First-principles data

PET-OMAD-S (machine-learned potential) run on polar orthorhombic zirconia, +1% equibiaxial strain in (001), other strain components zero finished: lowest zone-center optical phonon frequency (negative if imaginary) = 127.1 cm⁻¹